Crystal	Space group	Theory	Arithmetic mean of the Voigt and Reuss shear moduli [GPa]	E_VRH [GPa]	C11 [GPa]	C12 [GPa]	C13 [GPa]	C33 [GPa]
NbPtCu	P-6m2	PET-OMAD-S (machine-learned potential)	71.34	192.1	345.9	196.7	98.91	395.6